HSE06+D3 run on NbS2H, sheet, two layers, parallel, S over S finished: calculated smallest direct gap = 3.289 eV, binding energy of the two layers = 0.233 J/m²
optB88-vdW run on SSb2Se2, isolated sheet finished: calculated smallest direct gap = 0.926 eV
HSE06+D3 run on BrLuO, isolated sheet, double layer, interlayer rotation 180°, Br at the O top site finished: calculated smallest direct gap = 5.224 eV, binding energy of the two layers = 0.183 J/m²
HSE12s run on CaClSTl, isolated sheet, bilayer, parallel stacking, Tl over Ca finished: calculated smallest direct gap = 1.845 eV
HSEsol run on ordered GaTe0.5Se0.5, isolated sheet, double layer, interlayer rotation 180°, Se at the Ga top site finished: calculated smallest direct gap = 1.696 eV
HISS run on GeP, isolated sheet finished: calculated smallest direct gap = 3.309 eV